Simulation summary

## Sr<sub>2</sub>CoGe (R3m)
HSE06 hybrid DFT results
density of states within about 0.2 eV of the Fermi energy: 0.656 states/eV per atom
average Fermi velocity: 3.668 10⁵ m/s